non-crystalline InGaZnO4, Ga atom (bonded to 4 O; 3.76 Å from the defect) at an O vacancy (charge 0; the missing O was bonded to 2 In and 1 Ga; nearest metals In at 1.9 Å, In at 1.9 Å, Ga at 3.0 Å, In at 3.1 Å and Ga at 3.5 Å)
functional: DFT-r2SCAN
remark: such values missed their lab check; a learned potential made the glass; the sign means little, as η is near 1
⁷¹Ga quadrupolar coupling constant C_Q: -23.6 MHz
quadrupole asymmetry parameter η: 0.94

a-In-Ga-O (cation ratio In:Ga = 1:5), Ga atom (bonded to 5 O; 3.95 Å from the defect) at interstitial H (charge -1; as a hydroxyl; nearest metals Ga at 2.6 Å, Ga at 2.6 Å, Ga at 2.7 Å, Ga at 2.8 Å and Ga at 2.8 Å)
functional: DFT-r2SCAN
remark: such values missed their lab check; a learned potential made the glass; metals trap two of the electrons, and in HSE06 such forms are almost never as stable as charge +1; includes a lasting rearrangement of the glass
⁷¹Ga quadrupolar coupling constant C_Q: -22.9 MHz
quadrupole asymmetry parameter η: 0.22

amorphous Ga2O3, Ga atom (bonded to 4 O; 2.59 Å from the defect) at interstitial H (charge -1; as a hydroxyl; nearest metals Ga at 2.4 Å, Ga at 2.5 Å, Ga at 2.5 Å, Ga at 2.6 Å and Ga at 2.7 Å)
functional: HSE06 on r2SCAN geometries
remark: such values missed their lab check; a learned potential made the glass; metals trap two of the electrons, and in HSE06 such forms are almost never as stable as charge +1; includes a lasting rearrangement of the glass
⁷¹Ga quadrupolar coupling constant C_Q: 20.6 MHz

amorphous In-Ga-Zn oxide (In:Ga:Zn = 1:3:6), Ga atom (bonded to 4 O; 3.67 Å from the defect) at interstitial H (charge +1; as a hydroxyl; nearest metals Ga at 2.4 Å, In at 2.6 Å, In at 2.6 Å, Zn at 2.7 Å and Zn at 2.9 Å)
functional: LAK on r2SCAN geometries
remark: such values missed their lab check; a learned potential made the glass
⁷¹Ga quadrupolar coupling constant C_Q: 24.3 MHz